[r2SCAN+U+rVV10] GaNbO₂F₄ in C2, no spin: calculated bandgap = 3.41 eV
[r2SCAN meta-GGA] ordered AgGa₀.₅Al₀.₅O₂ in P2/c: crystal density = 6.80 g/cm^3, energy relative to the most stable decomposition products = 4 meV atom⁻¹, atomisation energy per atom = 4.74 eV/atom
[r2SCAN meta-GGA] Hg₂ZnF₆ (mercury zinc fluoride) in Cmce: magnetization M = 0.00 Bohr magnetons per atom
[r2SCAN meta-GGA] TlGeSe₃ in P1: crystal density = 5.77 g/cm^3, energy relative to the most stable decomposition products = 22 meV atom⁻¹, atomisation energy per atom = 3.07 eV/atom
[PBEsol+DMFT at 600 K with a fixed double counting] La₈Fe₄Ti₄GeAsP₂N₁₂ in Pmm2, double counting: fixed, bands: pbesol, kelvin: 600: spectral weight on magnetic ions normalised to the total at the poorer edge of the DMFT energy gap, assigned 0 if there is no gap or a broad band sets it = 0.00 %
[r2SCAN meta-GGA] TiMnH (titanium manganese hydride) in Pmma: G = 79 GPa, Young's modulus E = 190 GPa
[r2SCAN+rVV10] IrN₂O₇ in P1: atomic volume = 12.2 A^3/atom
[r2SCAN meta-GGA] BiCr₂O₅ (bismuth chromium oxide) in P2₁2₁2₁, (101) face (remark: may be polar): specific surface energy = 1.06 J m⁻²
[r2SCAN+rVV10] NiBTe₃ in P3̄: calculated bandgap = 0.00 eV
[r2SCAN meta-GGA] Ba₂InF₇ (barium indium fluoride) in P2₁/c: energy relative to the most stable decomposition products = 6 meV atom⁻¹
[r2SCAN+rVV10] La-Rh-Cu-Zn compound LaRhCuZn in P2/m: atomic volume = 18.0 A^3/atom
[r2SCAN meta-GGA] FePdP in Pnma, (201) surface: specific surface energy = 1.30 J m⁻²
[r2SCAN meta-GGA] Hf2Ga2N in P3: formation energy per atom = -0.95 eV/atom
[r2SCAN+U] Fe3Mo5O12 in P1: crystal density = 6.12 g/cm^3, energy relative to the most stable decomposition products = 27 meV atom⁻¹
[r2SCAN meta-GGA] LaF in F-43m: crystal density = 5.30 g/cm^3, atomisation energy per atom = 5.10 eV/atom
[r2SCAN meta-GGA] MgWN2 in R3m: G = 202 GPa, Young's modulus E = 486 GPa